GLLB-SC gives a sheet of SnSe a m_h* (harmonic average over directions) of 0.089 m_e. mBJ gives Ag2PbGeO4 (space group Ama2) a m_h* (harmonic average over directions) of 2.488 m_e.